DFT results

## Sn4ZnPt2 (R-3m)
OFR2 results
V/N: 21 Å^3/atom

## ordered Sn0.2Ge0.8S (C2/m)
DFT (PBEsol) results
crystal density: 4.748 g/cc
mean NN distance: 2.628 Å
a: 12.72 Å
cell length b: 3.826 Å
length of lattice vector c: 9.412 Å
β angle of the conventional unit cell: 119.6 °

## Sn3HfS6Se2 (P3m1)
DFT-LDA results
effective mass of electrons: 0.47 m₀

## Ni2RuCo (Pm)
r2SCAN meta-GGA results
remark: doubtful: it includes the strain energy of another functional's geometry
configurational energy (Pmm2 ordering taken as zero): 3.363 meV per atom